DFT results

r2SCAN meta-GGA run on HfNb3WC5 [R3m], Ti incorporated on the W sublattice (Ti_W), site fraction 1/4 finished: length of lattice vector a = 3.174 Å, unit cell dimension c = 38.79 Å, average distance from the impurity site to the 6 nearest atoms = 2.194 Å, change in cell volume per atom = -0.043 %
HSE06 hybrid DFT run on Ca2Zn3Al(10-10) surface [P6_3/mmc], film thickness 4.8 Å (remark: doubtful) finished: mean density of states in a window of roughly ±0.2 eV centred on EF = 0.594 states/eV per atom
MS-PBEl run on Pt2Ni4Al5Ga [I4mm], far pair (remark: doubtful: it includes the strain energy of another functional's geometry) finished: defect–defect interaction energy (negative if attractive) = 0.229 eV
PET-OMat-S (machine-learned potential) run on In2Al2P3As [Cmm2], neutral As vacancy, 32-atom cell, from the pure elements finished: formation enthalpy = 2.54 eV